First-principles data

tetragonal KSrTi₂O₆ (P4/mmm) was studied in DFT-PBEsol, where its D(E) averaged from about 0.2 eV below to about 0.2 eV above EF equals 0.448 states/eV per atom, its GH equals 104.0 GPa, its Hill-averaged Young's modulus equals 259.7 GPa, its elastic stiffness coefficient c11 equals 303.4 GPa, its elastic stiffness coefficient c12 equals 120.6 GPa and its elastic stiffness coefficient c13 equals 89.47 GPa.

Within hybrid DFT (HSE06), tetragonal GeSi₂C₂Sn (I4̄m2) is found to have a D(E) averaged from about 0.2 eV below to about 0.2 eV above EF of 0.034 states/eV per atom.